Calculated properties

Compound	System	Functional	Remark	Adsorption energy difference from the bare surface (positive if weaker) [eV]
MoH2Cp2 adsorbed on Mo(110) precovered with 11.4 NH per nm²	1.75 nm² cell	rev-vdW-DF2	this method missed its lab check on clean surfaces; it may split as it lands; an adsorbate's ring lies on the surface, and has nearly left its metal; an adsorbed state may be short-lived; it binds differently on the clean surface	3.83